First-principles data

We ran mBEEF on a substitutional In impurity at the Ru site in CsCl-type RuAl (1 in 16) and found that its substitutional energy is 1.00 eV. When SbVO₄ in I4₁md is calculated with sX-LDA, the calculated energy gap between occupied and unoccupied states is 2.356 eV and the maximum local spin moment is 1.946 μ_B. When Zr2AgIn in I4/mmm is calculated with r2SCAN+rVV10, the near-Fermi-level density of states (DOS, window half-width ≈ 0.4 eV) is 0.899 states/eV per atom. We ran HSEsol on the neutral Te vacancy (site 1 of 2) in Sc₄GaTe₂Se in P2/m (32-atom cell) and found that its near-Fermi-level density of states (DOS, window half-width ≈ 0.4 eV) is 0.337 states/eV per atom. We ran SCAN+rVV10 on a substitutional Bi impurity at the Cd site in PbCdI₄ in C2/m (1 in 6) (remark: doubtful: it includes the strain energy of another functional's geometry) and found that its substitutional energy is 2.03 eV. We ran r2SCAN+D3(BJ) on Ag2TeSO6 in Cm and found that its V/N is 15.6 A^3/atom. We ran optB88-vdW on a (100) slab of La₂GeS₅ in Pbam (11.6 Å film) and found that its work function Φ is 5.65 eV. When Co₅Ga₄Ge in P4/mmm is calculated with PBEsol, the net magnetic moment μ is 0.16 μ_B/atom. When W₃MoS₈ in Pm is calculated with r2SCAN+D3(BJ), the mean interlayer spacing ⟨d⟩ is 6.172 angstrom. We ran mBEEF on a (010) slab of Mg₃LaY₂Ir₃ in Amm2 (18.8 Å film) and found that its near-Fermi-level density of states (DOS, window half-width ≈ 0.2 eV) is 0.457 states/eV per atom. We ran HISS on a (100) slab of La₅CoAu₂ in Pbam (13.5 Å film) and found that its near-Fermi-level density of states (DOS, window half-width ≈ 0.2 eV) is 0.749 states/eV per atom. We ran r²SCAN on Sc₈TiC₆ in P1 (middle pair) (remark: doubtful: it includes the strain energy of another functional's geometry) and found that its E_int of the pair (< 0 for attraction) is -0.086 eV.